First-principles data

A freestanding sheet of HfTe2 (P-3m1) (number of layers: 1) was studied in DFT (LDA), where its work function equals 5.0 eV.